crystal	space group	case	method	remark	axial part b of the tungsten-183 hyperfine interaction (A∥ = a_iso + 2b) [MHz]
monoclinic HfO2	P21/c	W on Hf's site next to Zr on Hf's site, charge +1, spin 1/2, about C1 symmetry, nucleus: W with 7 O at 1.91 to 2.21 Å, part of the defect and with the most spin	HSE06 hybrid DFT	transition-metal guests' couplings missed their lab check; the orbital term is left out, and may be large; the isotropic part lacks core polarization; in a test radical the isotropic part was over 25% off the all-electron value	37.7
HfZrO4 (hafnium zirconium oxide)	Pc	W_{Hf}–Si_{Hf}, polar orthorhombic phase, Hf and Zr in alternate (001) planes, charge -1, spin 3/2, about C1 symmetry, nucleus: W with 6 O at 2.06 to 2.18 Å, part of the defect and with the most spin	HSE06 hybrid DFT	transition-metal guests' couplings missed their lab check; the orbital term is left out, and may be large; the isotropic part lacks core polarization; in a test radical the isotropic part was over 25% off the all-electron value	2.54